TaWMo (P3m1) was studied in r²SCAN, where its absorption cross section per particle volume (C_abs/V) for a small sphere immersed in water, 400 to 700 nm equals 11 μm²/μm³ and its absorption cross section per particle volume (C_abs/V) for a small sphere immersed in water, 700 to 1350 nm equals 4.1 μm²/μm³. Within r²SCAN, ScMn12 (I-4m2) is found to have a maximum sphere-projected spin moment of 3.76 Bohr magnetons and a ΔE (lowest non-altermagnetic order minus lowest altermagnetic order) of -11 meV per magnetic atom.